Within PET-OMAD-S (machine-learned potential), LaPtGa<sub>3</sub> (space group I4mm, no. 107) is found to have a c<sub>44</sub> of 30.87 GPa, a VRH Poisson's ratio of 0.353, an isotropic aggregate V<sub>P</sub> of 3.754 km s⁻¹, a polycrystalline transverse sound velocity of 1.791 km s⁻¹ and a Debye temperature from elastic wave velocities of 222.7 K.

Within PET-OMat-S (machine-learned potential), Sn<sub>4</sub>Ge<sub>2</sub>SeTe<sub>5</sub> (space group P3m1, no. 156) is found to have a c<sub>44</sub> of 15.88 GPa, a VRH Poisson's ratio of 0.313, an isotropic aggregate V<sub>P</sub> of 2.677 km s⁻¹, a polycrystalline transverse sound velocity of 1.396 km s⁻¹ and a Debye temperature from elastic wave velocities of 148.3 K.

In2Al3P5 (space group R3m) was studied in PET-OMat-S (machine-learned potential), where its c<sub>44</sub> equals 34.43 GPa, its VRH Poisson's ratio equals 0.272, its Vickers hardness (empirical model) equals 5.848 GPa, its isotropic aggregate V<sub>P</sub> equals 6.056 km s⁻¹, its polycrystalline transverse sound velocity equals 3.392 km s⁻¹ and its Debye temperature from elastic wave velocities equals 395.4 K.

Cd<sub>2</sub>HgZnTe<sub>4</sub> (space group P3m1, no. 156) was studied in Stillinger-Weber (force field), where its c<sub>44</sub> equals 15.73 GPa, its VRH Poisson's ratio equals 0.321, its isotropic aggregate V<sub>P</sub> equals 3.312 km s⁻¹, its polycrystalline transverse sound velocity equals 1.702 km s⁻¹ and its Debye temperature from elastic wave velocities equals 178.1 K.

Al<sub>3</sub>NP<sub>2</sub> (space group P6<sub>3</sub>mc, no. 186) was studied in PET-MAD-S 1.6 (machine-learned potential), where its c<sub>44</sub> equals 51.65 GPa, its VRH Poisson's ratio equals 0.264, its Vickers hardness (empirical model) equals 8.274 GPa, its isotropic aggregate V<sub>P</sub> equals 8.156 km s⁻¹, its polycrystalline transverse sound velocity equals 4.617 km s⁻¹ and its Debye temperature from elastic wave velocities equals 595.8 K.

Ti<sub>2</sub>AuNiAl<sub>2</sub> (space group P-6m2, no. 187) was studied in PET-OMat-S (machine-learned potential), where its c<sub>44</sub> equals 38.38 GPa, its VRH Poisson's ratio equals 0.326, its isotropic aggregate V<sub>P</sub> equals 5.179 km s⁻¹, its polycrystalline transverse sound velocity equals 2.633 km s⁻¹ and its Debye temperature from elastic wave velocities equals 354.0 K.

Within PET-MAD-S 1.6 (machine-learned potential), Hg<sub>3</sub>Mg<sub>5</sub>S<sub>5</sub>Se<sub>3</sub> (space group P3m1, no. 156) is found to have a c<sub>44</sub> of 15.49 GPa, a VRH Poisson's ratio of 0.354, an isotropic aggregate V<sub>P</sub> of 4.045 km s⁻¹, a polycrystalline transverse sound velocity of 1.921 km s⁻¹ and a Debye temperature from elastic wave velocities of 219.2 K.

Within MACE-MPA-0 (machine-learned potential), Hf<sub>2</sub>Pd<sub>3</sub>Ag (space group P4mm, no. 99) is found to have a c<sub>44</sub> of 61.66 GPa and a VRH Poisson's ratio of 0.335.

Be<sub>5</sub>CdTe<sub>6</sub> (space group P31m, no. 157) was studied in PET-OMAD-S (machine-learned potential), where its c<sub>44</sub> equals 25.57 GPa, its VRH Poisson's ratio equals 0.266, its isotropic aggregate V<sub>P</sub> equals 4.200 km s⁻¹, its polycrystalline transverse sound velocity equals 2.371 km s⁻¹ and its Debye temperature from elastic wave velocities equals 272.9 K.

L10 TaIr was studied in SevenNet-l3i5 (machine-learned potential), where its c<sub>44</sub> equals 84.30 GPa, its VRH Poisson's ratio equals 0.399, its isotropic aggregate V<sub>P</sub> equals 4.389 km s⁻¹, its polycrystalline transverse sound velocity equals 1.799 km s⁻¹ and its Debye temperature from elastic wave velocities equals 239.8 K.

Within PET-MAD-S 1.6+D3(BJ) (machine-learned potential), AgCuSc<sub>2</sub>Se<sub>4</sub> (space group I-42m, no. 121) is found to have a c<sub>44</sub> of 10.57 GPa, a VRH Poisson's ratio of 0.431, an isotropic aggregate V<sub>P</sub> of 3.876 km s⁻¹, a polycrystalline transverse sound velocity of 1.353 km s⁻¹ and a Debye temperature from elastic wave velocities of 155.9 K.

HfIrPdIn (space group F-43m, no. 216) was studied in DFT-HSE06, where its c<sub>44</sub> equals 85.58 GPa and its VRH Poisson's ratio equals 0.403.